DFT results

one Ir adatom on the Au(111) surface biaxially compressed by 1.5% by r²SCAN+rVV10 (remark: this method missed its lab check on metal adatoms; functionals disagree on its spin) → energy of adsorption from the free atom (negative for stable adsorption) -3.547 eV